Computed values

Task: estimate the r2SCAN meta-GGA result for ordered Hf0.25Ti0.75O2 (Immm).
Answer: cell parameter a 6.051 Å, b-axis lattice constant 6.561 Å and cell length c 6.613 Å

Q: What does r2SCAN meta-GGA give for Li substituting for Ti in A15 Ti3Ir (Pm-3n) (1 in 24)?
A: The cell parameter a is 4.987 Å, the average distance from the impurity site to the 14 nearest atoms is 2.895 Å and the relative change in volume per atom is -0.545 %.

Task: estimate the r2SCAN meta-GGA result for Ca_Ti in cubic titanium(IV) sulfide (Fd-3m) (1-in-16 replacement).
Answer: cell parameter a 9.908 Å, average distance from the impurity site to the 6 nearest atoms 2.739 Å and relative change in volume per atom 2.963 %

Q: What does r2SCAN meta-GGA give for Cd_Mg in MgHfZn2 (Fm-3m) (1-in-8 replacement)?
A: The cell parameter a is 6.498 Å, the average distance from the impurity site to the 8 nearest atoms is 2.836 Å and the relative change in volume per atom is 0.100 %.